Computed values

crystal & symmetry & functional & result \\
\hline
Ca$_5$Ag$_2$Bi$_5$ & C2/m, no. 12 & r²SCAN+rVV10 & mean interband ε2 from 800 to 2500 nm 12 \\
Cu$_3$CdCl$_8$ & C2/m, no. 12 & r²SCAN+U+rVV10 & volume 22 Å³ per atom \\
SrCd$_3$(CO$_3$)$_4$ & R32, no. 155 & r²SCAN + SOC & valence spin splitting 0.00 meV; conduction spin splitting 0.00 meV \\
CeIr$_3$Si$_2$ & P6/mmm, no. 191 & r2SCAN meta-GGA & formation energy -1.0 eV per atom \\
CuSn(BO$_3$)$_2$ & P$\bar{1}$, no. 2 & r²SCAN+U & mean spins with what they induce (Cu) 1 μB \\
Sc$_2$PdSn$_2$ & C2/m, no. 12 & r2SCAN meta-GGA & net magnetic moment 0.1 μB per atom \\
Ho$_3$Pt$_4$ & R$\bar{3}$, no. 148 & r2SCAN meta-GGA & formation energy -1.4 eV per atom \\
Cu$_2$Si & Immm, no. 71 & r2SCAN meta-GGA & elastic constant (C44) 85.9 GPa; elastic constant (C55) 55.1 GPa; elastic constant (C66) 26.1 GPa \\
C$_{28}$H$_{28}$CoN$_2$O$_6$ & P$\bar{1}$, no. 2 & r²SCAN+rVV10 & distance to the next valence band of its spin 0.37 eV; distance to the valence top of the other spin 0.35 eV \\
Gd$_2$Si$_4$CN$_6$ & P2$_1$/c, no. 14 & r2SCAN meta-GGA & field gradient Vzz (C) 0.35 ×10²¹ V/m²; field gradient's asymmetry (C) 0.40 \\
ScNiSi$_2$ & Cmcm, no. 63 & r2SCAN meta-GGA & permittivity at 633 nm (ε1) 6.7; permittivity at 633 nm (ε2) 17 \\
Ca$_8$Si$_{11}$ & Imm2, no. 44 & HSE06 hybrid DFT & theoretical band gap 0.0 eV \\
LiGa$_2$SbO$_6$ & C2/c, no. 15 & HSE06 hybrid DFT & theoretical least direct gap 3.89 eV; theoretical band gap with spin-orbit coupling 3.84 eV; theoretical least direct gap with spin-orbit coupling 3.89 eV \\
LiMnBr$_4$ & P2/m, no. 10 & r²SCAN+U+rVV10 & resistivity times mean free path along worst axis 250 ×10⁻¹⁶ Ω m²; spin polarisation of current 100 % \\
KBiNiBr$_6$ & P312, no. 149 & r²SCAN+U+rVV10 & mean electron effective mass 17.00 electron masses \\
Be2SnGeAs4 & I-4 & r2SCAN meta-GGA & mean electron effective mass 0.37 electron masses \\